DFT results

1. hexagonal lanthanum(III) oxide, substitutional boron impurity at the oxygen site (B_O), on the 1a site with 6 La + 6 O neighbours at a mean 2.94 Å: DD-RSH-CAM distance from the B atom to its nearest neighbour, La (charge -1) 2.75 Å, displacement of the B atom from the lattice site (charge -1) 0.00 Å, distance from the B atom to its nearest neighbour, La (charge -2) 2.74 Å, displacement of the B atom from the lattice site (charge -2) 0.00 Å, distance from the B atom to its nearest neighbour, La (charge -3) 2.70 Å, displacement of the B atom from the lattice site (charge -3) 0.00 Å